Computed values

Crystal	Case	Method	Remark	Result
t-ZrO2 (001) slab in vacuum (P42/nmc, 6 cation layers)	indexing cell: 3.6 × 3.6 × 5.2 Å, surface substitution: O → 2 F, count on each face: 1 per 26 Å² cell	HSE06 on r²SCAN+rVV10 geometries	not checked against measurements; the film left that phase as it relaxed, and what it became depends on the search; the k-mesh can miss a band edge	ionisation energy (mean of both faces) 9.08 eV; electron affinity (mean of both faces) 3.38 eV; theoretical band gap (counting any surface states) 5.70 eV
a free-standing (001) film of 4 cation layers cut from monoclinic (P21/c) Hf0.5Zr0.5O2	Hf and Zr in alternate planes, with 2 × (O replaced by 2 F) on each face per 27 Å² cell	r²SCAN+rVV10	the same calculation in HSE06 missed its lab check; the k-mesh can miss a band edge	ionisation energy (from the bulk band edge, face with the higher vacuum level) 9.48 eV; ionisation energy (from the bulk band edge, face with the lower vacuum level) 9.43 eV
isolated ZnO(11-20) slab of 10 cation planes built from the P6_3mc wurtzite phase	uncapped, lattice free to relax in plane, pre-relaxation areas	r²SCAN+rVV10	not checked against measurements; the k-mesh can miss a band edge	ionisation energy (mean of both faces) 6.26 eV; electron affinity (mean of both faces) 4.82 eV; theoretical band gap (counting any surface states) 1.44 eV
isolated AlN(11-20) slab of 7 cation planes built from the P6_3mc wurtzite phase	unpassivated	one-shot HSE06 on r²SCAN+rVV10 orbitals and geometries	this method missed its lab check; the k-mesh can miss a band edge	ionisation energy (from the bulk band edge, mean of both faces) 6.83 eV
m-HfO2 (111) slab in vacuum (P21/c, 5 cation layers)	HF coverage of 1 per 49 Å² on each side	r²SCAN+rVV10	not checked against measurements; sensitive to the arrangement of H; the k-mesh can miss a band edge	ionisation energy (mean of both faces) 7.65 eV; electron affinity (mean of both faces) 2.98 eV; theoretical band gap (counting any surface states) 4.67 eV